{"compound": "Li2TeI6", "space_group": "R-3", "method": "rVV10", "average volume per atom [Å3/atom]": 35}
{"compound": "CaCuBi", "space_group": "Pnma, No. 62", "system": "neutral point defect Vac_Cu, 24-atom host supercell", "method": "PBEsol", "largest displacement of a host atom [Å]": 0.144}
{"compound": "Pt3Zn2(10-11) surface", "space_group": "R-3m, No. 166", "system": "4.8-Å-thick slab", "method": "BEEF-vdW", "remark": "doubtful: it includes the strain energy of another functional's geometry", "γ_surf [J/m2]": 1.5}
{"compound": "Eu2O2S", "space_group": "P-3m1, No. 164", "method": "PBEsol+SOC", "magnetic moment [μB/atom]": 2.4}
{"compound": "Zr3FeCu(100) surface", "space_group": "C2/m, No. 12", "system": "7.8-Å-thick slab", "method": "HSE03", "calculated bandgap [eV]": 0.0}
{"compound": "MnGa4", "space_group": "R-3m, No. 166", "system": "point defect Al_Ga, 1 of 24 replaced", "method": "PBEsol", "cell length a [Å]": 7.801, "length of lattice vector c [Å]": 4.782, "doped-site bond distance d_avg, averaged over the 2 nearest neighbours [Å]": 2.399, "relative change in volume per atom [%]": 0.056}
{"compound": "ScAlV2O8", "space_group": "I-4m2", "method": "PBEsol", "calculated bandgap [eV]": 2.5}
{"compound": "Sr2Ga6Al7Si", "space_group": "Immm, No. 71", "system": "two solute atoms near each other", "method": "HSE12s", "remark": "doubtful: it includes the strain energy of another functional's geometry", "defect pairing energy (negative when pairing is favourable) [eV]": 0.239}